r2SCAN run on LiPdZn [Cmmm] finished: net magnetic moment μ = 0.0 μ_B/atom